- freestanding (111)-oriented cubic Fm-3m ZrO2 thin film with a thickness of 5 cation layers, NH groups replacing surface oxygen one for one, 2 per 45 Å² on each face: r2SCAN on r2SCAN+rVV10 geometries (remark: not checked against measurements; the film left that phase as it relaxed, and what it became depends on the search; sensitive to the arrangement of H) absolute vacuum-level difference between the two surfaces 0.00 eV
- amorphous SiO2 (1.4 free OH per nm²), reaction Si(dmae)2* + Hdmae(g) → Si(dmae)3* + H* (on O) (dmae = 2-dimethylaminoethoxide) at a top Si atom (originally bonded to 4 O), cell area 1.45 nm²: RPBE//r2SCAN+rVV10 (remark: not checked against measurements; a state is an ion pair, not a neutral adsorbed molecule; a state may be metastable; another Si also takes a fifth neighbour, which the equation doesn't show; crowded by its periodic images; one patch of a glass that a learned potential made; the site is in a strained three-membered ring; the surface is metastable, as it has a lower form) reaction energy of the ligand's uptake -1.06 eV
- Ge(110), with one H on each top Ge atom, etch step (*Ge)(*GeH)2GeCl + HCl(g) → (*GeH)2GeCl2 + *GeH (HCl breaking the Ge-Ge back bond), 1.36 nm² cell: r2SCAN+rVV10 Ge-Cl distance at the transition state (a bond that the reaction forms) 2.64 Å, Ge-H distance at the transition state (a bond that the reaction forms) 2.23 Å, chlorine–hydrogen separation in the transition state for the bond that breaks 1.34 angstrom, scissile Ge–Ge bond length in the transition-state geometry 3.15 angstrom
- monoclinic hafnium(IV) oxide (P2_1/c), complex of barium on the hafnium site and interstitial hydrogen (Ba_{Hf}–H_{i}), spin magnetic moments of 0 and 1 μB in charge states +1 and 0, respectively: HISS (remark: a lower electronic state was found; one charge is never the lowest (negative U); the host also self-traps holes; such values missed their lab check) vertical absorption energy for exciting a valence band electron to the defect at charge +1 6.48 eV
- diamond cubic elemental silicon (Fd-3m), complex of a substitutional sulfur impurity and a substitutional selenium impurity (S_{Si}–Se_{Si}), spin magnetic moments of 1 and 0 μB in charge states +1 and 0, respectively: HISS (remark: depends on the cell's size; such values missed their lab check) vertical optical emission energy, conduction band to defect, charge +1 before capture 0.10 eV, E_abs for electron photoemission to the conduction band from q = 0 (vertical) 0.12 eV, Eem^vert (h⁺ capture, initial q = 0) 1.30 eV, vertical absorption energy for exciting a valence band electron to the defect at charge +1 1.32 eV
- SiH2I2 adsorbed on the W-precovered (18.5 nm⁻²), Si-terminated (112) surface of tetragonal WSi2, A = 1.24 nm²: rev-vdW-DF2 (remark: this method missed its lab check on clean surfaces; an adsorbed state may be short-lived; it may split as it lands; the layer is metastable; it binds differently on the clean surface) ΔΔE_ads vs. clean surface (positive = weaker binding) -1.45 eV
- second TS of Si-N bond breaking in the Si₃N₄ model cluster Si(NHSiH3)F2-NHSiH3 by OH⁻ together with N(CH3)4⁺ in aqueous solution, 3 further explicit waters, etchant at 1 mol/L, its parts already together, associative path; at this point: H transfer: B3LYP-D4/C-PCM silicon–nitrogen separation along the bond to the leaving group 1.902 angstrom, magnitude of the imaginary vibrational frequency 844 cm⁻¹
- Ga dangling bond (backed by two As and one O) with added OH near the interface of Al2O3 on Ga-terminated GaAs(001), 0.7 Å into the GaAs from interface 1, its upper cation-terminated (001) face against Al2O3: HISS (remark: one site in one model; shallow levels aren't counted; a lower structure may be missing; the passivant also bonds to other atoms; its depth differs with its charge) charge state with the lowest formation energy at every Fermi level in the GaAs gap 0.00 e
- wet-etch step in which H3PO4 in water breaks the Ga-As bond of the GaAs cluster model Ga(OH)2(H2O)-AsH2, 3 additional explicit H₂O, etchant at 1 mol L⁻¹, path starting with binding of the new group at the metal center: PBE0-D3(BJ)/SMD//B3LYP-D4 (remark: this method missed its lab check; includes the metal's uptake of water; the metal may hold too few waters) ΔG(separated reactants → product complex) at 25 °C -2.3 kJ mol⁻¹
- α-Al2O3 (surface orientation (0001), no adsorbates), ordered monolayer of the carboxylic acid C12H25NO2 (R-COOH → RCOO* + H*, R = 11-aminoundecyl, H* on a surface anion), 2-molecule cell, 3.41 molecules/nm²: optB88-vdW on rev-vdW-DF2 geometries (remark: this kind of calculation missed its lab check; such changes were mostly too negative) work function shift ΔΦ on coating (vacuum-level step, excluding band bending) -1.40 eV
- rutile (titanium(IV) oxide), complex of aluminum on the titanium site and gallium on the titanium site (Al_{Ti}–Ga_{Ti}), charge -2, atom: O with 1 Ti at 1.85 Å, 1 Al at 1.89 Å and 1 Ga at 1.97 Å, 1.9 Å from the defect: HSE06 ΔSCF on r2SCAN geometries (remark: such values missed their lab check) O 1s core-level shift relative to the perfect crystal -0.07 eV
- reaction Al(CH3)2Cl* → Al(CH3)Cl* + CH3* on Al-terminated γ-TiAl(110) precovered with 7.3 Br per nm², A = 1.37 nm²: RPBE//rev-vdW-DF2 (remark: the layer has a lower arrangement that the search missed; the barrier may be too high, as the path starts above the reactants' lowest state; the surface itself rearranges; may include a further rebuilding of the surface; it binds differently on the clean surface) ΔETS relative to the clean surface (gas-phase reference for both) 1.59 eV
- the reaction Ir(cyclo[CCH2CH2CHCHCH2CH2CH])(MeCp)* → Ir(MeCp)* + cyclo[CCH2CH2CHCHCH2CH2CH]* on Ir(111) precovered with 3.7 N per nm², 1.61 nm² cell: harmonic transition-state theory on r2SCAN+rVV10//rev-vdW-DF2 (remark: the same calculation in rev-vdW-DF2 missed its lab check on clean surfaces' barriers; DFT didn't follow the whole path) log10 of the site-normalized backward rate constant in s⁻¹ at unit coverages, 300 °C -7.4
- perovskite-phase SrZrO3 with 1 tungsten substituted for zirconium and 1 strontium vacancy for every 8 formula units, most stable configuration found, fully relaxed, P1 symmetry, pseudocubic a ≤ b ≤ c: GGA-PBEsol (remark: not checked against measurements; the cell is polar, so this may be a frozen ferroelectric's response; includes local shifts around the defects) ionic polarization P_ion (nominal charges) 7.3 μC/cm²
- C2H5-precovered Ru(10-15) (5.9 C2H5 per nm²) with adsorbed CH2OH, A = 1.35 nm²: rev-vdW-DF2 (remark: the layer rearranges into a higher form than its reference, and a lower one may exist; the layer has a lower arrangement that the search missed; the search may have missed a lower arrangement of the layer) d_min(C–Ru), adsorbate C to surface Ru 2.11 angstrom, d_min(O–Ru), adsorbate O to surface Ru 2.38 angstrom, C-H bond length of the adsorbed species 1.10 angstrom, C-O bond length of the adsorbed species 1.45 angstrom, O-H bond length of the adsorbed species 1.01 angstrom
- pristine Cu2O (111) facet, surface Cu atom (bonded to O, and to Cl of the adsorbate; 0.6 Å below the adsorbate-free surface's top heavy atom) beside reacted Si2Cl6 (split into Cl4Si2 (on Cu and O) and 2 × Cl (on Cu)), coverage = 0.81/nm2: r2SCAN ΔSCF on r2SCAN+rVV10 geometries (remark: its lab check passed, but had no case like this; another termination may be more stable; the surface is metastable, as it has a lower form; other products may be lower; less sure for a transition metal in a compound) binding energy offset of the copper 2p3/2 photoemission peak from the substrate's own peak 0.01 eV, Cu 2p3/2 BE shift from the substrate line (initial-state part only) -0.69 eV, core-hole screening contribution to the Cu 2p3/2 BE shift relative to the substrate signal 0.70 eV
- F⁻-induced Si–Si bond scission in the silicon model cluster SiH(SiH3)2–SiH3 in water, 4 extra explicit H2O, [etchant] = 1 M, associative alternative to the lowest pathway found: r2SCAN-D4/SMD//B3LYP-D4 (remark: this method missed its lab check) Gibbs free energy of activation ΔG‡ at 25 °C for the greatest climb from the reactants or any previously reached minimum 121.9 kJ mol⁻¹
- proton-transfer transition state of the gas-phase ligand exchange RhCl3 + CH3C(O)OH → Rh(CH3C(O)O)Cl2 + HCl, along the triplet reaction coordinate: ωB97X-D3(BJ) magnitude of the imaginary vibrational frequency 595 cm⁻¹, sum of Hirshfeld atomic charges Σq over the fragment from reactant 1 0.03 e, net unpaired spin population on the atoms from the first reactant 1.85
- amorphous GaZnO_x (Ga/Zn = 1/1), Zn atom (neighbours O at 1.87, 1.95, 1.97 and 2.45 Å; nearest metal Zn at 2.74 Å; 2.5 Å from the defect) at an O vacancy (charge +2; the missing O was bonded to 4 Zn; nearest metals Zn at 2.3 Å, Zn at 2.5 Å, Zn at 2.7 Å, Zn at 2.7 Å and Ga at 3.3 Å): r²SCAN (remark: such values missed their lab check; a learned potential made the glass) nuclear quadrupole coupling constant C_Q of ⁶⁷Zn 45.8 MHz, quadrupolar asymmetry parameter ηQ 0.53
- CN-covered Al/Cu-terminated θ-CuAl2(101) surface, A = 1.41 nm²: optB88-vdW//rev-vdW-DF2 (remark: not checked against measurements; the surface itself rearranges; at best metastable in rev-vdW-DF2) E_f/adsorbate (mean) at 5.7 per nm², gas references CH4, NH3 and H2 2.12 eV
- gas-phase dissociative electron attachment e⁻ + IrCp(vtms)(CO) → Ir(vtms)(CO)⁻ + Cp, vtms: vinyltrimethylsilane: ωB97M-V//ωB97X-D3(BJ) (remark: not checked against measurements) thermochemical reaction threshold ΔE(0 K) 2.38 eV
- α-gallium mononitride, complex of calcium on the gallium site and fluorine on the nitrogen site (Ca_{Ga}–F_{N}), charge 0, spin 1/2, about C1 symmetry, nucleus: F with 2 Ga at 1.96 to 1.98 Å and 1 Ca at 2.18 Å, part of the defect, 2.65 Å from the atom with the most spin: PBEsol on HSE06 geometries (remark: this charge is never the stable one) Voronoi spin population of the atom 0.101 electrons
- tantalum heminitride (P-31m), interstitial helium (He_{i}) diffusion, at the top of the highest barrier on the 3D diffusion pathway, 4 Ta and 3 N neighboring He: r²SCAN shortest He-Ta interatomic distance 1.95 angstrom, shortest He-N interatomic distance 2.07 angstrom, He offset from the nearest ideal Ta position 1.72 angstrom, He jump distance 1.90 angstrom
- adsorbate-free MgO(100), recoil ejection of Mg from the surface, recoil of an Mg lying 0.04 Å below the topmost atom (5 Mg-O bonds to the surface) at 25° to the outward normal, random open azimuth, 1.41 nm² supercell at 0 K: RPBE on r2SCAN geometries (remark: not checked against measurements) energy cost of removing a neutral magnesium atom with all atomic positions fixed 9.47 eV
- Ir atom inserted into amorphous LaAlO3, charge state -1, averaged over the lowest-energy site in each cell: r²SCAN (remark: a learned potential made the glass) Bader charge on the Ir atom -0.76 e, spin moment of the whole cell (N↑ − N↓) 0.0 μ_B
- amorphous GaZnO_x (Ga/Zn = 2/1), Ga atom (neighbours O at 1.84, 1.91, 1.91, 1.96 and 2.06 Å; nearest metal Zn at 2.82 Å; 4.31 Å from the defect) at an O vacancy holding one H (charge 0; as H on metal; the missing O was bonded to 2 Ga and 1 Zn; nearest metals Ga at 1.7 Å, Ga at 1.9 Å, Zn at 2.0 Å, Zn at 3.1 Å and Ga at 3.3 Å): r²SCAN (remark: a learned potential made the glass; it may ionize in a larger cell; this form is never the stable one in HSE06) Ns↑ − Ns↓ in the atom's PAW sphere 0.005 electrons, atomic p spin population (PAW sphere) 0.003 electrons, d component of the site-projected spin magnetisation (PAW sphere) 0.001 electrons
- *SiI3N(C(CH3)(NCH3))(CH3) → *SiI2N(C(CH3)(NCH3))(CH3) + *I on CoSi2(110) (Co/Si-term.): harmonic transition-state theory on r2SCAN+rVV10//rev-vdW-DF2 (remark: the same calculation in rev-vdW-DF2 missed its lab check on barriers; the saddle has no imaginary mode on a rigid slab; DFT didn't follow the whole path) log10 of the site-normalized backward rate constant in s⁻¹ at unit coverages, 300 °C -8.8, log10 of the reaction probability per gas-surface collision at 300 °C 0.0
- InGaZnO4 (amorphous), In atom (neighbours O at 2.09, 2.14, 2.22, 2.22, 2.37 and 2.42 Å; nearest metal Ga at 3.03 Å; 4.07 Å from the defect) at an O vacancy with one H 2.9 Å away (charge 0; as H on metal; the missing O was bonded to 3 In and 1 Ga; the metals nearest to the vacant site are In at 1.8 Å, In at 2.2 Å, Ga at 2.2 Å, In at 3.4 Å and In at 3.6 Å): HSE06 on r2SCAN geometries (remark: a learned potential made the glass; it may ionize in a larger cell; this form is never the stable one in HSE06) Ns↑ − Ns↓ in the atom's PAW sphere 0.002 electrons, atomic p spin population (PAW sphere) 0.001 electrons, d component of the site-projected spin magnetisation (PAW sphere) 0.000 electrons
- [Cd(C3H2O4)(OH)(H2O)3]- in aqueous media, distorted trigonal bipyramidal, singlet, ligand bound by 1 carboxyl O; ligand, in any protonation state: malonate: B3LYP-D4/C-PCM with no outer waters Cd–O_carboxyl bond distance 2.260 angstrom, bond length R(Cd–OH) 2.112 angstrom, minimum Cd–O(H2O) bond distance 2.360 angstrom, maximum Cd–O(water) bond length 2.438 angstrom
- adsorbate-free AlN(10-10), ordered monolayer of the phosphonic acid C11H25O3P (R-PO(OH)2 → RPO3H* + H*, R = undecyl, H* on a surface anion): r2SCAN+rVV10 on rev-vdW-DF2 geometries (remark: this kind of calculation missed its lab check; at one density or more, protons moved, so the layer isn't quite the equation's product; at one density or more, the molecules pull a cation off the surface, and may etch it) most favourable monolayer density in terms of energy per molecule (of 2.59, 3.24 and 4.32) 3.24 molecules/nm²
- CF4/β-Si3N4(0001) adsorption system, bare surface, undissociated, 0.67 molecules/nm²: r2SCAN+rVV10 (remark: the surface is metastable, as it has a lower form; at best metastable, as a reacted form is lower in r2SCAN+rVV10) d_min(F_ads-Si_surf) 1.96 angstrom, largest C-F bond length change, adsorbed minus free molecule 0.109 angstrom
- amorphous InGaO_x (In/Ga = 2/1), O atom (bonded to 3 In; 3.04 Å from the defect) at an O vacancy holding one H (charge -1; as H on metal; the missing O was bonded to 1 In and 2 Ga; nearest metals In at 1.5 Å, Ga at 2.1 Å, Ga at 2.1 Å, In at 3.2 Å and Ga at 3.4 Å): r²SCAN (remark: not checked against measurements; a learned potential made the glass; the structure isn't a minimum in HSE06; it may ionize in a larger cell; metals trap two of the electrons, and in HSE06 such forms are almost never as stable as charge +1; without the cell's charged background, about 0.2 eV higher per unit of positive charge; with the core hole its sign may differ) initial-state O 1s core-level binding energy shift relative to the O average in the defect-free film -0.14 eV, defect-induced initial-state shift in the O 1s binding energy of the same atom 0.10 eV